Calculated properties

compound & case & method & remark & result \\
\hline
bare Pt(111) & O atom (in C5MoO5; bonded to C and Mo) of reacted Mo(CO)6 (split into C5MoO5 (on Pt) and CO (on Pt)), coverage 0.94 per nm² & r²SCAN ΔSCF on r²SCAN+rVV10 geometries & not checked against measurements; other products may be lower & core-level O 1s binding-energy shift (relative to O bonded to C in gaseous hexacarbonylmolybdenum, after adding the adsorbate-free surface's work function) -3.18 eV; initial-state part of the O 1s shift (relative to O bonded to C in gaseous hexacarbonylmolybdenum, after adding the adsorbate-free surface's work function) -0.39 eV; final-state (screening) part of the O 1s shift (relative to O bonded to C in gaseous hexacarbonylmolybdenum, after adding the adsorbate-free surface's work function) -2.79 eV \\
In2O3 in the amorphous phase & O atom (of those within 4 Å) whose 1s level changes most at interstitial H (charge -1) & r²SCAN ΔSCF & not checked against measurements; a learned potential made the glass; without the cell's charged background, about 0.2 eV higher per unit of positive charge; some sites aren't minima in HSE06; some sites include a lasting rearrangement of the glass; most sites probably have a lower form & core-level O 1s binding-energy shift (relative to its element's mean in the defect-free film, mean over 28 sites) -0.30 eV; core-level O 1s binding-energy shift (relative to its element's mean in the defect-free film, lowest of 28 sites) -0.85 eV; core-level O 1s binding-energy shift (relative to its element's mean in the defect-free film, highest of 28 sites) 0.35 eV; core-level O 1s binding-energy shift (relative to its element's mean in the defect-free film, mean over the 10 sites where it's bonded to 3 In) -0.53 eV; core-level O 1s binding-energy shift (relative to its element's mean in the defect-free film, mean over the 18 sites where it's bonded to 4 In) -0.18 eV \\
amorphous HfO2 bearing 6.7 fluorine atoms per square nanometer & O atom (bonded to C, and to 2 Hf of the surface) of intact adsorbed HCOOH, adsorbate coverage of 0.84 per nm² & HSE06 ΔSCF on r²SCAN+rVV10 geometries & not checked against measurements; one small patch, and a learned potential made the glass; the surface is metastable, as it has a lower form; at best metastable, as a reacted form is lower; a bond of the surface opens & core-level O 1s binding-energy shift (relative to O bonded to C in gaseous HCOOH) 0.18 eV \\
amorphous Al2O3 capped with amorphous ZrO2 & O atom (bonded to 3 Zr at 2.05 to 2.11 Å; 3.4 Å from the defect's centre; 4.9 Å into the amorphous ZrO2 from the interface) at interstitial H (charge +1; 4.1 Å into the amorphous ZrO2 from the interface) in a stack & PBEsol ΔSCF on HSE06 geometries & atoms' shifts narrowly missed their lab check; one small model of the interface & core-level O 1s binding-energy shift (relative to the same atom without the defect) 0.15 eV; initial-state part of the O 1s shift (relative to the same atom without the defect) 0.13 eV; final-state (screening) part of the O 1s shift (relative to the same atom without the defect) 0.02 eV \\
amorphous gallium zinc oxide with an atomic Ga:Zn ratio of 2:1 & O atom (neighbours Ga at 1.79 Å (which has 4 O), Ga at 1.88 Å (4 O), Ga at 1.98 Å (3 O); 3.05 Å from the defect) at an O vacancy holding one H (charge -1; as H on metal; the missing O was bonded to 3 Ga; nearest metals Ga at 1.5 Å, Ga at 1.7 Å, Ga at 2.1 Å, Zn at 3.6 Å and Ga at 3.6 Å) & LAK ΔSCF on r²SCAN geometries & not checked against measurements; a learned potential made the glass; metals trap two of the electrons; without the cell's charged background, about 0.2 eV higher per unit of positive charge & core-level O 1s binding-energy shift (relative to its element's mean in the defect-free film) -0.16 eV \\
amorphous ZrO2 on amorphous SiO2 & O atom (bonded to 3 Zr at 1.97 to 2.17 Å; 3.3 Å from the defect's centre; 1.5 Å into the amorphous ZrO2 from the interface) at an O vacancy (charge 0; 2.8 Å into the amorphous ZrO2 from the interface) in a stack & PBEsol ΔSCF on HSE06 geometries & atoms' shifts narrowly missed their lab check; one small model of the interface; includes a wider rearrangement of the stack; atoms move off their sites & core-level O 1s binding-energy shift (relative to the same atom without the defect) 0.47 eV; initial-state part of the O 1s shift (relative to the same atom without the defect) 0.45 eV; final-state (screening) part of the O 1s shift (relative to the same atom without the defect) 0.02 eV \\
low-cristobalite SiO2 (101) facet terminated by single silanols at 4.9/nm² & O atom (in C2H6O2Sb; bonded to H and Sb; accepting an H bond from O, donating an H bond to O) of the adsorbed product of the step O-Sb(OEt)2* + H2O → O-Sb(OH)(OEt)* + EtOH (earlier: Sb(OEt)3 binds at O-H and loses OEt as EtOH), adsorbate coverage of 0.61 per nm² & r²SCAN ΔSCF on r²SCAN+rVV10 geometries & not checked against measurements; the product may have lower forms; less sure, as electrons probably drifted into a level that the hole pulls down & core-level O 1s binding-energy shift (relative to O bonded to 2 H in gaseous H2O) -2.10 eV; final-state (screening) part of the O 1s shift (relative to O bonded to 2 H in gaseous H2O) -2.84 eV \\
amorphous 10:1:1 indium-gallium-zinc oxide & O atom (neighbours In at 2.07 Å (which has 5 O), In at 2.12 Å (5 O), In at 2.18 Å (6 O), In at 2.22 Å (6 O)), quenched structure 6, no defects & r²SCAN ΔSCF & not checked against measurements; a learned potential made the glass & core-level O 1s binding-energy shift (relative to its element's mean in the defect-free film) 0.13 eV \\
amorphous indium gallium oxide with an atomic In:Ga ratio of 1:5 & O atom (neighbours Ga at 1.80 Å (which has 6 O), Ga at 1.82 Å (4 O)), quenched structure 5, no defects & LAK ΔSCF on r²SCAN geometries & not checked against measurements; a learned potential made the glass & core-level O 1s binding-energy shift (relative to its element's mean in the defect-free film) -0.69 eV \\
amorphous 1:3:6 indium-gallium-zinc oxide & hydroxyl's O at interstitial H (charge +1) & HSE06 ΔSCF on r²SCAN geometries & a learned potential made the glass; without the cell's charged background, about 0.2 eV higher per unit of positive charge; some sites aren't minima in HSE06; some sites include a lasting rearrangement of the glass & core-level O 1s binding-energy shift (relative to its element's mean in the defect-free film, mean over 31 sites) 1.47 eV; core-level O 1s binding-energy shift (relative to its element's mean in the defect-free film, lowest of 31 sites) 0.47 eV; core-level O 1s binding-energy shift (relative to its element's mean in the defect-free film, highest of 31 sites) 2.64 eV; core-level O 1s binding-energy shift (relative to its element's mean in the defect-free film, mean over the 7 sites where it's bonded to 1 Ga and 1 Zn) 1.54 eV; core-level O 1s binding-energy shift (relative to its element's mean in the defect-free film, mean over the 3 sites where it's bonded to 1 Ga and 2 Zn) 1.78 eV; core-level O 1s binding-energy shift (relative to its element's mean in the defect-free film, mean over the 3 sites where it's bonded to 1 In and 1 Zn) 1.01 eV \\
amorphous 3:1:2 indium-gallium-zinc oxide & O atom (neighbours Ga at 1.83 Å (which has 4 O), Ga at 1.96 Å (4 O), In at 2.16 Å (4 O); 2.37 Å from the defect) at interstitial H (charge -1; as H on metal; nearest metals Ga at 1.7 Å, In at 1.9 Å, In at 2.3 Å, Zn at 3.2 Å and Ga at 3.5 Å) & r²SCAN ΔSCF & not checked against measurements; a learned potential made the glass; usually not the lowest form at this charge; without the cell's charged background, about 0.2 eV higher per unit of positive charge & core-level O 1s binding-energy shift (relative to its element's mean in the defect-free film) 0.31 eV \\
Al2O3/Si(001) & O atom (bonded to 2 Si at 1.65 to 1.67 Å with an angle of 146°; 2.0 Å from the defect's centre; 0.1 Å into the Si from the interface) at a Si dangling bond (backed by two Si and one O) with added F (charge 0; 0.2 Å into the Si from the interface) in a stack & r²SCAN ΔSCF on HSE06 geometries & atoms' shifts narrowly missed their lab check; one small model of the interface & core-level O 1s binding-energy shift (relative to the same atom without the defect) 0.22 eV \\